| Formula | Space group | Case | Theory | Mean density of states in a window of roughly ±0.2 eV centred on EF [states/eV per atom] |
|---|---|---|---|---|
| GaCuLaCa (110) surface | F-43m | 10.2 Å slab | DFT-HSE06 | 0.359 |